Simulation summary

| crystal | symmetry | system | theory | remark | result |
|---|---|---|---|---|---|
| amorphous HfSiO4 | - | one triplet O2 molecule, at one cell's bottleneck, in a ring of 1 Hf, 5 Si and 6 O atoms, centred 1.89 Å from the nearest atom of the undisturbed glass, closest contact O to O 2.37 Å | r2SCAN+rVV10 | not checked against measurements; a learned potential made the glass; the search can miss sites where the gas takes an electron or reacts | activation energy of permeability (peak of the lowest-barrier path across the glass, gas-phase reference) 1.29 eV; activation energy for diffusion, from the most stable site to the top of the easiest path through the glass 1.49 eV; permeation-barrier zero-point correction ΔE_ZPE 0.06 eV |
| gas-phase abstraction WH2Cp2 + CH3 → WHCp2 + CH4 | - | - | r2SCAN-D4//ωB97X-D3(BJ) | the same calculation in ωB97M-V missed its lab check on activation energies; strong spin-orbit coupling is left out | H(TS) − H(separated reactants) at 298 K on the doublet (S = 1/2) surface 2.9 kJ mol⁻¹ |
| gaseous ZnEt(SMe) | - | name: ethyl(methanethiolato)zinc | B2GP-PLYP-D3(BJ)//ωB97X-D3(BJ) | not checked against measurements | VIE 8.59 eV; adiabatic ionization energy (AIE) 8.40 eV; adiabatic electron affinity -0.02 eV; vertical photodetachment energy of the anion 0.92 eV |
| clean Pt(111) | - | ordered monolayer of the thiol C4H10S (R-SH → RS* + ½ H2, R = butyl), Γ = 5 molecules nm⁻², 1/cell | optB88-vdW on rev-vdW-DF2 geometries | this kind of calculation missed its lab check; such changes were mostly too negative; noisy by about 0.05 eV | work function difference (coated minus uncoated) -2.33 eV |
| In2S3 monolayer (α-In2Se3 prototype) | - | ε_biaxial = -1%, homogeneous +P to −P switching, clamped cell | LDA | not checked against measurements; rough | barrier out of a deeper well on the path 98 meV per 5-atom cell |
| an extra V atom in amorphous Ru50Ta50 | - | relaxed from the largest voids, mean over sites | r2SCAN | not checked against measurements; a learned potential made the glass | E_sol (ref. bulk V) 0.21 eV; formation energy of the saddle-point configuration of the lowest-barrier hop, with μ_V = E(bulk V) 1.56 eV |
| the aqueous cleavage of the Si-O bond of SiF3-OSi(OH)3 (a cluster model of SiO2) by NH3 | - | 3 further explicit waters, etchant at 1 mol/L, associative path | r2SCAN-D4/SMD//B3LYP-D4 | this method missed its lab check; in ωB97M-V/SMD it lies below a neighboring minimum, so is no barrier from that side | ΔG(separated reactants → TS3) at 25 °C with 2 H transfers in TS3 -2.2 kJ mol⁻¹; TS4 Gibbs energy ΔG referenced to the separate reactants at 25 °C (transfer of hydrogen) -2.8 kJ mol⁻¹ |
| diffusion of C atoms along the Σ5 (310) symmetric tilt grain boundary ([001] tilt axis) in bcc Nb | - | - | r2SCAN | this method missed its lab check | segregation energy from the energetically most favorable site in bulk niobium (negative if exothermic) -1.08 eV |
| the gas-phase dissociative ionization e⁻ + ReO3Me → ReO2Me + O⁺ + 2 e⁻ | - | - | B2GP-PLYP-D3(BJ)//ωB97X-D3(BJ) | not checked against measurements | thermodynamic energy threshold E_thr at 0 K 20.40 eV |
| clean (010)-oriented NiSi surface (Pnma convention, b shorter than a and c) | - | C atom (bonded to 2 C and F; one of 2 alike) of intact adsorbed hexafluorobutadiene, 0.89 nm⁻² coverage | RPBE ΔSCF on r2SCAN+rVV10 geometries | not checked against measurements; the thin slab distorts; the surface is metastable, as it has a lower form; at best metastable, as a reacted form is lower | core-level C 1s binding-energy shift (relative to C bonded to 2 C and F in gaseous C4F6, after adding the adsorbate-free surface's work function) -2.96 eV |
| am-InGaZnO4 | - | In atom (bonded to 5 O at 2.11 to 2.26 Å), pristine structure from quench run 7 | r2SCAN | such values missed their lab check, which had only other elements; a learned potential made the glass | ¹¹⁵In quadrupolar coupling constant C_Q -96 MHz; η (EFG) 0.57 |
| 2H-MoS2 | P63/mmc | vanadium (V, which isn't a vacancy) on Mo's site, with the pure elements as reservoirs | HSE06 | a hybrid suits this metal reservoir poorly; not checked against measurements | defect formation enthalpy with the Fermi energy at midgap -0.59 eV; lowest-formation-energy charge state at midgap -1 e; E_f(q = 0, E_F = E_VBM) -0.03 eV; E_f(q = -1, E_F = E_VBM) 0.14 eV |
| amorphous In-Ga-Zn oxide (In:Ga:Zn = 3:1:1) | - | O atom (of a hydroxyl; neighbours In at 2.24 Å (which has 5 O), In at 2.33 Å (6 O), In at 2.37 Å (6 O), Zn at 2.49 Å (5 O); H at 0.972 Å; 0.97 Å from the defect) at interstitial H (charge +1; as a hydroxyl; nearest metals Zn at 2.5 Å, In at 2.7 Å, Zn at 2.7 Å, In at 2.8 Å and Zn at 2.8 Å), 1 eV broadening, energy scale calibrated to ZnO's measured peak | r2SCAN with half a core hole | such values missed their lab check; a learned potential made the glass | leading-edge position of the O K-edge XAS at σ_abs = 0.25 Mb 533.62 eV; centroid energy of the O K-edge absorption spectrum between 528 and 548 eV 539.80 eV; O K-edge XAS peak position (1st of 4 peaks) 535.7 eV; O K-edge XAS peak position (peak 2 of 4) 538.7 eV; position of the 3rd of 4 oxygen K-edge X-ray absorption peaks 541.1 eV; energy of the 4th of 4 peaks in the oxygen K-edge X-ray absorption spectrum 544.8 eV |
| gas-phase ion-pair formation e⁻ + Ru(EtCp)Me(CO) → Ru(EtCp)Me⁻ + CO⁺ + e⁻ | - | - | PBE0-D3(BJ)//ωB97X-D3(BJ) | not checked against measurements; a ground state's spin is unsure | thermodynamic energy threshold E_thr at 0 K 15.72 eV |
| atomic iodine on the silicon-terminated (112) face of tetragonal MoSi2 precovered with oxygen at 12.1 atoms/nm² | - | slab area 1.24 × 10⁻¹⁴ cm² per cell | r2SCAN+rVV10//rev-vdW-DF2 | the same calculation in rev-vdW-DF2 missed its lab check on clean surfaces; the surface itself rearranges; the layer has a lower arrangement that the search missed; may include a further rebuilding of the surface | chemisorption or physisorption energy (negative if bound) -2.22 eV; weakening of adsorption relative to the clean surface (positive if weaker) 0.58 eV |
| free-standing (001) slab of monoclinic (P21/c) HfO2 with 6 cation layers | - | both in-plane lattice parameters strained by +1.5%, bare faces | r2SCAN+rVV10 | this method missed its lab check | interlayer relaxation between cation layers 1 and 2 relative to the bulk (numbered from the surface, averaged over both faces) 1.7 %; interlayer relaxation between cation layers 2 and 3 relative to the bulk (numbered from the surface, averaged over both faces) 1.3 %; interlayer relaxation between cation layers 3 and 4 relative to the bulk (numbered from the surface, averaged over both faces) 1.0 % |